Computed values

formula, system, method, remark, distance from Co to its nearest bonded Si neighbour [angstrom], d_max(Co–Si) [angstrom], interatomic distance of the Co-Cl bond (substrate to adsorbate) [angstrom]
clean Si-Co-Si trilayer-terminated CoSi2(111), "surface Co atom (bonded to 7 Si, and to Cl of the adsorbate; 0.4 Å below the adsorbate-free surface's top heavy atom) beside intact adsorbed MoOCl4, at a coverage of 0.91/nm²", r²SCAN+rVV10, "partly dissociated, with a bond stretched by over 18%; at best metastable, as a reacted form is lower", 2.29, 2.43, 2.36